Computed values

[PET-MAD-S 1.6 (machine-learned potential)] BaAl₂S₄ (I422): single-crystal elastic constant C44 = 22.48 GPa, VRH Poisson's ratio = 0.244, polycrystalline longitudinal sound velocity = 4.703 km/s, transverse sound velocity v_t of the polycrystalline aggregate = 2.738 km/s, elastic Debye temperature θ_D = 306.1 K
[PET-OMat-S (machine-learned potential)] CaZr₂Mo (P4/mmm): single-crystal elastic constant C44 = 17.60 GPa, VRH Poisson's ratio = 0.340, polycrystalline longitudinal sound velocity = 3.959 km/s, transverse sound velocity v_t of the polycrystalline aggregate = 1.951 km/s, elastic Debye temperature θ_D = 222.7 K
[PET-MAD-S 1.6 (machine-learned potential)] ScTiPbN (P-3m1): single-crystal elastic constant C44 = 63.99 GPa, VRH Poisson's ratio = 0.245, polycrystalline longitudinal sound velocity = 5.060 km/s, transverse sound velocity v_t of the polycrystalline aggregate = 2.941 km/s, elastic Debye temperature θ_D = 383.6 K
[SevenNet-l3i5 (machine-learned potential)] ScPt₆Ag (P4/mmm): single-crystal elastic constant C44 = 74.20 GPa, VRH Poisson's ratio = 0.362, polycrystalline longitudinal sound velocity = 4.067 km/s, transverse sound velocity v_t of the polycrystalline aggregate = 1.893 km/s, elastic Debye temperature θ_D = 250.9 K
[EAM (force field)] Ti₂Co₃Al₃ (P4mm): single-crystal elastic constant C44 = 61.36 GPa, VRH Poisson's ratio = 0.317, polycrystalline longitudinal sound velocity = 5.643 km/s, transverse sound velocity v_t of the polycrystalline aggregate = 2.924 km/s, elastic Debye temperature θ_D = 397.6 K
[PET-OMat-S (machine-learned potential)] NiAs-type MgSe: single-crystal elastic constant C44 = 24.63 GPa, VRH Poisson's ratio = 0.281, polycrystalline longitudinal sound velocity = 4.991 km/s, transverse sound velocity v_t of the polycrystalline aggregate = 2.755 km/s, elastic Debye temperature θ_D = 331.4 K
[PET-OMat-S (machine-learned potential)] Fe₂Sn (P-3m1): single-crystal elastic constant C44 = 37.31 GPa, VRH Poisson's ratio = 0.354, polycrystalline longitudinal sound velocity = 4.202 km/s, transverse sound velocity v_t of the polycrystalline aggregate = 1.998 km/s, elastic Debye temperature θ_D = 271.2 K
[r2SCAN] AgHg₂GaTe₄ (I-4): single-crystal elastic constant C44 = 21.51 GPa, VRH Poisson's ratio = 0.340, polycrystalline longitudinal sound velocity = 3.049 km/s, transverse sound velocity v_t of the polycrystalline aggregate = 1.501 km/s, elastic Debye temperature θ_D = 156.5 K
[PET-OMAD-S (machine-learned potential)] ordered Ge₀.₁₂₅Si₀.₈₇₅ (P-4m2): single-crystal elastic constant C44 = 61.26 GPa, VRH Poisson's ratio = 0.257, theoretical Vickers hardness (H_v, empirical model) = 7.449 GPa, polycrystalline longitudinal sound velocity = 7.405 km/s, transverse sound velocity v_t of the polycrystalline aggregate = 4.235 km/s, elastic Debye temperature θ_D = 513.4 K
[PET-MAD-S 1.6 (machine-learned potential)] ordered TaW₀.₈Mo₀.₂ (P4/mmm): single-crystal elastic constant C44 = 64.28 GPa, VRH Poisson's ratio = 0.352, polycrystalline longitudinal sound velocity = 3.943 km/s, transverse sound velocity v_t of the polycrystalline aggregate = 1.886 km/s, elastic Debye temperature θ_D = 246.3 K
[PET-OMAD-S (machine-learned potential)] Zr₅Al₂C₃ (R-3m): single-crystal elastic constant C44 = 84.00 GPa, VRH Poisson's ratio = 0.226, polycrystalline longitudinal sound velocity = 6.468 km/s, transverse sound velocity v_t of the polycrystalline aggregate = 3.848 km/s, elastic Debye temperature θ_D = 502.0 K
[PBEsol+D3(BJ)] kesterite Cu₂HgSnSe₄: single-crystal elastic constant C44 = 24.79 GPa, VRH Poisson's ratio = 0.386, polycrystalline longitudinal sound velocity = 3.667 km/s, transverse sound velocity v_t of the polycrystalline aggregate = 1.580 km/s, elastic Debye temperature θ_D = 184.1 K
[GAM] MgHgPb2As4 (I-4), on the lattice of MgHgSn2As4: single-crystal elastic constant C44 = 25.57 GPa, VRH Poisson's ratio = 0.322, polycrystalline longitudinal sound velocity = 3.291 km/s, transverse sound velocity v_t of the polycrystalline aggregate = 1.686 km/s, elastic Debye temperature θ_D = 180.1 K
[HSE06] Au₂Se (Pn-3m): single-crystal elastic constant C44 = 5.97 GPa, VRH Poisson's ratio = 0.461, polycrystalline longitudinal sound velocity = 2.681 km/s, transverse sound velocity v_t of the polycrystalline aggregate = 0.725 km/s, elastic Debye temperature θ_D = 80.40 K
[PET-OMat-S (machine-learned potential)] TaRhCo₂ (P4/mmm): single-crystal elastic constant C44 = 178.7 GPa, VRH Poisson's ratio = 0.264, polycrystalline longitudinal sound velocity = 5.708 km/s, transverse sound velocity v_t of the polycrystalline aggregate = 3.235 km/s, elastic Debye temperature θ_D = 455.5 K
[MACE-MPA-0 (machine-learned potential)] Ni2Al3 (I4/mmm): single-crystal elastic constant C44 = 101.1 GPa, VRH Poisson's ratio = 0.371